{"compound": "SrSc2B2O7", "space_group": "R32", "method": "PBEsol", "energy of formation [eV per atom]": -3.02}
{"compound": "NiAg9", "space_group": "No. 187", "method": "MACE-MPA-0 (machine-learned potential)", "energy of formation [eV per atom]": 0.08}
{"compound": "ordered Sn0.375Si0.625", "space_group": "No. 156", "method": "PBE", "energy of formation [eV per atom]": 0.21}
{"compound": "Pb2ZrSnO6", "space_group": "No. 123", "method": "PBEsol", "remark": "doubtful: it includes the strain energy of another functional's geometry", "energy of formation [eV per atom]": -1.96}